Calculated properties

| Compound | Symmetry | Case | Functional | Remark | Formation enthalpy [eV] |
|---|---|---|---|---|---|
| rhombohedral In₄GaAl₂As₇ | No. 160 | neutral F in an interstitial position, vs. pure elements, 42 atoms/cell | SevenNet-0 (machine-learned potential) | - | -2.14 |
| monoclinic Pd₂AsSe | No. 14 | neutral Se self-interstitial, vs. pure elements, 32 atoms/cell | PET-MAD-S 1.6 (machine-learned potential) | - | 2.11 |
| rhombohedral Ga₃Al₄P₆Sb | No. 160 | neutral Sb-on-P antisite defect (site 4 of 6), vs. pure elements, 42 atoms/cell | HSE | doubtful: it includes the strain energy of another functional's geometry | 0.88 |
| MgZn3SSe3 | P3m1 | neutral Li interstitial, 32-atom cell, from the pure elements | GGA-PBEsol | - | 0.53 |
| rhombohedral Ga₂B₅P₆Sb | No. 160 | neutral Ga-on-B antisite defect (site 1 of 5), vs. pure elements, 42 atoms/cell | optPBE-vdW | doubtful: it includes the strain energy of another functional's geometry | 0.11 |
| orthorhombic Sn₃Ge₃Si | No. 44 | neutral vacant Sn site (site 2 of 6), vs. pure elements, 28 atoms/cell | r²SCAN | doubtful: a label or description may not fit the structure that was computed | 2.07 |
| tetragonal Ca₂AuZn₄Si₃ | No. 115 | neutral Au self-interstitial, vs. pure elements, 30 atoms/cell | GGA-PBEsol | - | 1.09 |
| tetragonal Y₂Ir₃PtSi₄ | No. 115 | neutral Pt-on-Si antisite defect (site 3 of 3), vs. pure elements, 30 atoms/cell | MACE-MPA-0 (machine-learned potential) | - | 1.74 |
| HgGaAlS3Se | P1 | neutral Se-on-Hg antisite, 35-atom cell, from the pure elements | MACE-MPA-0 (machine-learned potential) | - | 1.68 |
| orthorhombic Zn₈S₄Se₃Te | No. 25 | neutral vacant Zn site (site 4 of 5), vs. pure elements, 32 atoms/cell | LDA | doubtful: it includes the strain energy of another functional's geometry | 3.60 |
| orthorhombic RhCu₂Al₄ | No. 65 | neutral Al-on-Rh antisite defect, vs. pure elements, 42 atoms/cell | r²SCAN | doubtful | 3.12 |
| tetragonal Hf₂Pt₉Sb | No. 123 | neutral vacant Pt site (site 1 of 4), vs. pure elements, 24 atoms/cell | PET-OMAD-S (machine-learned potential) | - | 0.61 |
| orthorhombic Au₂Ag | No. 62 | neutral Au-on-Ag antisite defect, supercell of 24 atoms, under gold-rich conditions | GGA-PBEsol | - | -0.04 |
| Ga9NAs8 | P31m | neutral As vacancy (site 1 of 3), 36-atom cell, from the pure elements | PET-OMat-S (machine-learned potential) | - | 2.58 |
| triclinic Pb₈Sn₂S₅Se₅ | No. 2 | neutral S-on-Se antisite defect (site 1 of 3), vs. pure elements, 40 atoms/cell | HSE | doubtful: it includes the strain energy of another functional's geometry | 0.06 |
| orthorhombic Au₁₃Cu₃ | No. 38 | neutral vacant Cu site (next to 10 Au and 2 Cu), supercell of 32 atoms, under copper-rich conditions | HSE | doubtful: it includes the strain energy of another functional's geometry | 0.68 |
| FeCoPd2 | I4/mmm | neutral Pd vacancy, 32-atom cell, from the pure elements | GGA-PBEsol | - | 2.14 |
| triclinic HfZr₃S₄Se₄ | No. 1 | neutral Se self-interstitial, vs. pure elements, 24 atoms/cell | LDA | doubtful: it includes the strain energy of another functional's geometry | 0.91 |
| tetragonal HfTi₄N₄ | No. 87 | neutral Ti self-interstitial, vs. pure elements, 36 atoms/cell | GGA-PBEsol | - | 6.60 |
| double perovskite Ca₂FeOsO₆ | No. 14 | neutral F in an interstitial position, vs. pure elements, 40 atoms/cell | GGA-PBEsol | doubtful | -0.33 |
| RbTi5Se8 | C2/m | neutral Ti interstitial, 28-atom cell, from the pure elements | GGA-PBEsol | doubtful: it relaxed to a cell whose proportions differ from the given one's by over 8% | -0.51 |
| rhombohedral BaSrZn₂ | No. 160 | neutral Ba-on-Sr antisite defect, vs. pure elements, 28 atoms/cell | SOGGA | doubtful: it includes the strain energy of another functional's geometry | -0.07 |
| rhombohedral Ca₂LaZn₂Ga₂ | No. 166 | neutral Ga-on-Zn antisite defect, vs. pure elements, 28 atoms/cell | optPBE-vdW | doubtful: it includes the strain energy of another functional's geometry | -0.29 |
| rhombohedral Ge₂Bi₂STe₄ | No. 160 | neutral S-on-Te antisite defect (next to 3 Bi), vs. pure elements, 36 atoms/cell | rVV10 | - | -0.27 |
| monoclinic MgSn₃Zn₂O₆ | No. 8 | neutral vacant Zn site (site 2 of 2), vs. pure elements, 24 atoms/cell | rVV10 | - | 3.77 |
| orthorhombic Cu₃VSe₂Te₂ | No. 35 | neutral vanadium-on-Te antisite defect, vs. pure elements, 32 atoms/cell | r²SCAN | - | 4.27 |
| monoclinic Cs₂CaCd₂S₄ | No. 12 | neutral Cu in an interstitial position, vs. pure elements, 36 atoms/cell | BEEF-vdW | doubtful: it includes the strain energy of another functional's geometry | 2.07 |
| trigonal TiMo₂Se₆ | No. 156 | neutral vacant Mo site (site 1 of 2), vs. pure elements, 36 atoms/cell | HSE | doubtful: it includes the strain energy of another functional's geometry | 6.22 |
| orthorhombic Co₂Pt₆Ni | No. 69 | neutral Ni-on-Co antisite defect, vs. pure elements, 27 atoms/cell | SevenNet-0 (machine-learned potential) | - | 0.04 |
| monoclinic NaTi₅Se₈ | No. 12 | neutral Na self-interstitial, vs. pure elements, 28 atoms/cell | r2SCAN+SOC | doubtful: it includes the strain energy of another functional's geometry | -0.53 |
| ZrTeS₄ | - | neutral Te-on-Zr antisite defect in a sheet, vs. pure elements, 36 atoms/cell | HSE | doubtful: it includes the strain energy of another functional's geometry | 5.81 |
| tetragonal SrLaRh₂N₂ | No. 115 | neutral vacant Sr site, vs. pure elements, 24 atoms/cell | GGA-PBEsol | doubtful | 4.04 |